DFT results

Ge8Si5C3 (space group Cm) | HSE12s | mean density of states in a window of roughly ±0.4 eV centred on E_F: 0.059 states/eV per atom
Au3Mn(100) (space group I4/mmm), t_film = 8.0 Å | BEEF-vdW | magnetic moment per atom: 1.09 μB/atom
ZnHgSeTe(11-20) (space group P3m1), t_film = 6.4 Å | DFT-r2SCAN | ionization potential: 5.64 eV
Sn2Mg2PAs3 (space group C2), N_P, site fraction 1/4 | GW (G0W0@HSE06) | calculated largest energy gap near the Fermi level: 1.169 eV | calculated E_gap (HOMO-LUMO): 1.169 eV
MnTiO4 (space group P21/c), v_Ti^0, 36-atom supercell | r2SCAN+rVV10 | net magnetic moment of the simulation cell (spin only): 4 Bohr magnetons | largest local spin magnetic moment μ_spin: 2.497 Bohr magnetons
Co3N (tricobalt nitride) (space group P6322), P_N, site fraction 1/6 | DFT-HSE06 (remark: doubtful: the cell isn't fully relaxed) | substitution energy: -1.38 eV
Sc3SiS2 (space group C2/m), Ti_Sc (site 1 of 2), site fraction 1/15 | DFT-r2SCAN | mean density of states in a window of roughly ±0.4 eV centred on E_F: 0.351 states/eV per atom
Ga3PdPt2Mg3 (space group P-62m) | DFT-r2SCAN | mean density of states in a window of roughly ±0.2 eV centred on E_F: 0.358 states/eV per atom
Cu5Pd4 (space group Immm) | DFT-HSE06 | mean density of states in a window of roughly ±0.4 eV centred on E_F: 0.283 states/eV per atom
Al4Ni2PtCu (space group C2/m) | DFT-r2SCAN | mass density: 7.894 g/cc | average nearest-neighbor distance ⟨d_NN⟩: 2.503 angstrom | average nearest-neighbor distance around Cu (CN = 8): 2.529 angstrom
W2MoTaSe8 (space group Pmm2) | MACE-MPA-0 (machine-learned potential) (remark: doubtful: it includes the strain energy of another functional's geometry) | formation enthalpy: -0.64 eV atom⁻¹
Cr2Sr3O8 (space group C2) | SOGGA (remark: doubtful: it includes the strain energy of another functional's geometry) | formation enthalpy: -2.51 eV atom⁻¹
CaMnAsH (space group P4/nmm) | DFT-r2SCAN (remark: doubtful) | volume per atom: 17.2 Å3/atom
Na3BaCa2Sb2Bi (space group Amm2) | TASK | calculated band gap E_g: 1.87 eV
Mn5BeTe6 (space group Cm) | DFT-PBEsol (remark: not the ground state) | magnetic moment per atom: 2.05 μB/atom
perovskite GaYO3 | DFT-PBEsol | lowest Γ-point phonon frequency excluding acoustic modes (imaginary reported as negative): 102.8 cm-1
TiPd6Bi (space group P4/mmm), neutral Pd vacancy (next to 2 Bi, 8 Pd and 2 Ti), 32-atom cell | DFT-HSE06 | mean density of states in a window of roughly ±0.4 eV centred on E_F: 0.405 states/eV per atom
Pt3Ti2S5Se5 (space group P3m1), S_Ti^0 (next to 6 S), 45-atom cell, chemical potentials of the pure elements | PET-OMat-S (machine-learned potential) (remark: doubtful: it includes the strain energy of another functional's geometry) | E_f: 5.20 eV
Ir3RuLa2 (space group P63/mmc) | DFT-HSE06 | mean density of states in a window of roughly ±0.4 eV centred on E_F: 0.550 states/eV per atom
BaCuO4 (space group P-1) | HSE12s (remark: doubtful) | hole effective mass m_h* harmonically averaged over directions: 3.696 m₀
SnLa2SrO6 (space group R3) | DFT-PBEsol | calculated largest energy gap near the Fermi level: 3.435 eV | calculated E_gap (HOMO-LUMO): 3.435 eV
In4Rh2Ir, thin (10-11)-oriented layer, thickness: approx. 8 Å, indexing: ordered cell | PBEsol+DMFT | largest lasting magnetic moment of any d shell in the paramagnetic regime: 0.084 Bohr magnetons | largest instantaneous d-shell magnetic moment: 1.134 Bohr magnetons | quasiparticle mass enhancement 1/Z: 1.078
Heusler SnCo2Hf (space group Fm-3m), Pd_Co, site fraction 1/16 | DFT-r2SCAN | mean density of states in a window of roughly ±0.4 eV centred on E_F: 0.167 states/eV per atom | spin polarization P close to the Fermi level: 74.95 % | net magnetic moment of the simulation cell (spin only): 17 Bohr magnetons | largest local spin magnetic moment μ_spin: 1.338 Bohr magnetons
IrUSi3(100) (space group I4mm), t_film = 4.1 Å | PBEsol+D3(BJ) (remark: doubtful: it includes the strain energy of another functional's geometry) | surface energy: 2.22 J m-2
PtFe5(11-20) (space group R-3m), t_film = 5.8 Å | DFT-r2SCAN (remark: not the ground state) | average nearest-neighbor distance ⟨d_NN⟩: 2.402 angstrom | z_max − z_min of the slab's atomic positions: 4.738 angstrom | minimum nearest-neighbour distance: 2.343 angstrom
Pt2PdF9 (space group P321) | vdW-DF-cx (remark: doubtful: it relaxed to a cell whose proportions differ from the given one's by over 8%) | volume per atom: 13.5 Å3/atom
Ag2CdSiS4 (space group Pmn21), Pt substituting for Cd, 1 in 4 | MACE-MPA-0+D3(BJ) (machine-learned potential) | substitution energy: 1.86 eV
ZnBeSiGeAs4 (space group I-4) | PET-MAD-S 1.6 (machine-learned potential) | arithmetic mean of the Voigt and Reuss shear moduli: 48.42 GPa | Hill-averaged Young's modulus: 118.3 GPa | C11: 115.1 GPa | C12: 48.14 GPa | C13: 48.52 GPa | C33: 116.1 GPa
Ge5Si7 (space group P2) | DFT-r2SCAN | a: 5.535 angstrom | b: 5.534 angstrom | lattice constant c: 8.731 angstrom
Ti4AuC2As (space group P-6m2), Ag substituting for Au, 1 in 4 | DFT-PBEsol | substitution energy: 0.73 eV
AlIn5P2As4 (space group P3m1), Sb_P (next to 3 Al and 1 In), site fraction 1/8 | r2SCAN+D3(BJ) | substitution energy: 0.39 eV
Mn4V2GeSi (space group P4/mmm), neutral vanadium-on-germanium antisite, 32-atom supercell | GAM (remark: doubtful) | mean density of states in a window of roughly ±0.4 eV centred on E_F: 0.563 states/eV per atom | spin polarization P close to the Fermi level: -64.46 % | net magnetic moment of the simulation cell (spin only): 7.098 Bohr magnetons | largest local spin magnetic moment μ_spin: 1.153 Bohr magnetons